Q: What does DFT-PBE give for potassium bifluoride in No. 140 (-0.75% uniaxial strain along [100]) (remark: doubtful)?
A: The directionally averaged hole effective mass (harmonic mean) is 4.648 m_0.

Q: What does DFT-PBEsol give for Au7Ag in Pmmm?
A: The maximum first-shell Ag–neighbour separation r_max is 2.895 angstrom.

Q: What does DFT (r2SCAN) give for CsTi3VO9 in No. 31?
A: The total magnetic moment per atom is 0.00 Bohr magnetons per atom.

Q: What does MACE-MPA-0 (machine-learned potential) give for Pt6CuAl in No. 123?
A: The elastic tensor component C44 is 107.5 GPa, the νH is 0.345, the longitudinal sound velocity vl (polycrystalline) is 4.258 km s⁻¹, the speed of sound (shear waves, polycrystal) is 2.071 km s⁻¹ and the ΘD (elastic) is 281.6 K.

Q: What does WC give for ordered Cd0.5Zn0.5S in No. 160?
A: The energy per atom referenced to the P3m1 structure is -0.74 meV atom⁻¹.

Q: What does rev-vdW-DF2 give for AlBN2 in Amm2 (at 1 GPa)?
A: The maximum first-shell N–neighbour separation r_max is 1.704 angstrom and the volumetric strain is -2.396 %.

Task: estimate the PET-OMAD-S+D3(BJ) (machine-learned potential) result for InSbS3 in C2/m.
Answer: softest optical mode frequency at q = 0 (negative if unstable) 48.20 cm⁻¹

Task: estimate the DFT (LDA) result for IrPtSi2 in No. 26.
Answer: electronic density of states near the Fermi level (within about 0.2 eV) 0.152 states/eV per atom

Q: What does DFT (LDA) give for hafnium silicon telluride in No. 129 (-3% uniaxial strain along [110])?
A: The electronic density of states near the Fermi level (within about 0.2 eV) is 0.208 states/eV per atom.

Task: estimate the DFT-PBE result for a 2D sheet of Y2OSe2 (on the lattice of Bi2OSe2).
Answer: average nearest-neighbour interatomic distance 2.541 angstrom, out-of-plane distance between the outermost atoms 11.93 angstrom and average first-shell bond length around the Y site 2.610 angstrom

Task: estimate the AM05 result for Ag2NiSn in No. 225.
Answer: cell volume per atom 16.3 Å^3/atom

Q: What does PET-OMat-S (machine-learned potential) give for MnFeNi2P2 in Pmn21 (-1% biaxial strain in the (001) plane)?
A: The E_strain is 1.920 meV atom⁻¹ and the direction-averaged in-plane stress σip (positive for tension) is -2.844 GPa.